Calculated properties

amorphous InGaZnO4 (cooled at 3 K/ps), O atom (bonded to 2 In, 1 Ga and 1 Zn; 3.39 Å from the defect) at an O vacancy (charge 0; the missing O was bonded to 1 Ga and 2 Zn; nearest metals Zn at 1.5 Å, Ga at 1.7 Å, Zn at 1.9 Å, Zn at 3.2 Å and Zn at 3.5 Å) by HSE06 on r2SCAN geometries (remark: such values missed their lab check; a learned potential made the glass) => oxygen-17 quadrupolar coupling C_Q 2.62 MHz